| formula | space group | system | theory | calculated band gap [eV] |
|---|---|---|---|---|
| In2CuAgSe2Te2 | C2 | - | PBEsol | 0.0 |
| Mo4WTa5 | P4/mmm | (110) face, 9.0 Å film | HSE06 | 0.0 |
| CrMo2CN2 | P-6m2 | (11-20) surface, 8.5 Å film | r²SCAN+rVV10 | 0.0 |
| Bi2S2Te | Cm | - | optB88-vdW | 0.9 |
| Y2CdZnAs2O2 | P-4m2 | - | PBEsol | 1.1 |
| Pd3Ta | P6_3/mmc | - | HSE06 | 0.0 |
| NiFr2Cl6 | Fm-3m | (110) face, 10.9 Å film | HSE06 | 1.9 |
| Y4CaSrO8 | F-43m | - | DD-r²SCANH | 6.7 |
| ε-InAu3 | - | (001) face, 10.3 Å film | r²SCAN+SOC | 0.0 |
| Ga2Rh2Sr | Fddd | (010) face, 5.2 Å film | vdW-DF-cx | 0.0 |
| Ru5Nb2Ti3 | P4/mmm | (101) face, 9.0 Å film | HISS | 0.0 |
| H2PbAlO2F3 | P-1 | (010) surface, 11.6 Å film | HSE12+SOC | 5.4 |